Sc3BN4 in Pm, at 6 GPa by RPBE => harmonic mean of the directional hole effective masses 1.014 m_0
Cu6STe5 in Pmm2, +1.5% biaxial strain in the (001) plane, other dimensions held by DFT-r2SCAN (remark: doubtful: it includes the strain energy of another functional's geometry) => energy relative to the unstrained structure -9.590 meV atom⁻¹
calcium tin selenide (CaSnSe2) in R-3m, +1.5% (11-20) biaxial strain by DFT-PBE => harmonic mean of the directional hole effective masses 0.281 m_0, energy relative to the unstrained structure 3.400 meV atom⁻¹, mean in-plane stress (negative in compression) 1.323 GPa
Ta2WCo9 intermetallic in R3m, uniaxial [11-20] strain of +1.5% by DFT-PBEsol => a 5.069 Å, c lattice constant 18.36 Å, density 12.99 g cm⁻³, average nearest-neighbor distance 2.450 Å, minimum first-shell distance around W 2.498 Å, distance from tungsten to the furthest atom in its first coordination sphere 2.575 Å
hafnium silicide (HfSi) in Cmmm by DFT-r2SCAN => DOS within ~0.2 eV of EF 0.423 states/eV per atom, mean magnitude of the group velocity on the Fermi surface 5.486 10⁵ m/s
Mg3CdO4 in Pm-3m, +2% biaxial strain in the (001) plane, other dimensions held by DFT-PBEsol => average nearest-neighbor distance 2.198 Å, minimum first-shell distance around O 2.198 Å, distance from oxygen to the furthest atom in its first coordination sphere 2.242 Å
CoCu4Si3 in P-31m by DFT-PBE => largest on-site spin moment 0.000 μ_B
tantalum vanadium carbide (Ta3VC4) in Pm-3m by SevenNet-0 (machine-learned potential) => heat of formation -0.54 eV per atom
Fe2RhCo intermetallic in Cmmm, +1.5% (100) biaxial strain by r2SCAN+rVV10 => DOS within ~0.2 eV of EF 0.630 states/eV per atom, spin polarisation in the vicinity of the Fermi level -62.19 %, largest on-site spin moment 3.166 μ_B
hafnium titanium selenide (Hf2TiSe6) in R-3, uniaxial [11-20] strain of -1.2% by PBE+D3(BJ) (remark: doubtful) => DOS within ~0.2 eV of EF 0.148 states/eV per atom
rutile-type ZrO2 in P42/mnm by MACE-MPA-0 (machine-learned potential) => heat of formation -3.48 eV per atom [experiment: ZrO2 (phase not stated): formation enthalpy = -1100 kJ/mol (298 K)]
ordered Ta0.5Nb0.5N in P4/mmm by DFT (LDA) => heat of formation -1.37 eV per atom
InAl2 intermetallic in I4/mmm, at 4 gigapascals by DFT-PBEsol => DOS within ~0.2 eV of EF 0.424 states/eV per atom
Mg2Zn2TeSe3 in R3m by DFT-PBEsol => theoretical E_gap 0.44 eV
K4P3I3 in Cm by rev-vdW-DF2 => theoretical Eg^dir 1.269 eV
ordered SnS1.5Se0.5 in P3m1 by optB88-vdW => theoretical E_gap 0.61 eV